C on Si's site near the interface of nitrided SiO2 on the polar faces of 4H-SiC, 0.7 Å inside 4H-SiC at interface 1 with nitrided SiO₂ (Si face, (0001))
functional: r²SCAN
remark: one site in one model; a metastable level in HSE06; the same calculation in HSE06 missed its lab check
transition level above valence band of 4H-SiC (0/-1): 2.46 eV